Calculated properties

[r2SCAN] cubic silicon [Fd-3m], (111) cleavage through a layer of interstitial F, 1 F per 4 primitive in-plane unit cells (planar density 1.95 × 10¹⁴ cm⁻²), electrically neutral cell, fracture plane between layers initially 2.36 Å apart (remark: not checked against measurements; may depend on the slab's thickness; less certain, as the guest may lift the face's reconstruction): relaxed ΔW_sep per F atom (bulk-to-surface E_seg, negative if embrittling) = -3.04 eV, relaxed (W_sep − W_sep,pure)/W_sep,pure = -31.4 %, ideal work of separation to form two relaxed surfaces = 2.08 J/m²